First-principles data

| formula | symmetry | system | functional | volume [Å³/atom] |
|---|---|---|---|---|
| tetragonal ordered In0.5Ga0.25Al0.25Sb | #115 | -1.2% (001) biaxial strain | MACE-MPA-0 (machine-learned potential) | 32 |